Simulation summary

[unimolecular rate theory on PBE0-D3(BJ)] gaseous Zn(N(CH3)2)(C2H5), 10 Pa in 100 Pa of N2 (remark: the same calculation in ωB97M-V missed its lab check on main-group rates): log10(total rate constant/s⁻¹) for single-step unimolecular thermal decomposition at 100 °C = -11.4, log10(total rate constant/s⁻¹) for single-step unimolecular thermal decomposition at 200 °C = -6.3, log10(total rate constant/s⁻¹) for single-step unimolecular thermal decomposition at 300 °C = -3.0, log10(total rate constant/s⁻¹) for single-step unimolecular thermal decomposition at 400 °C = -0.6, decomposition temperature at a total one-step unimolecular rate of 0.01 s⁻¹ = 335 °C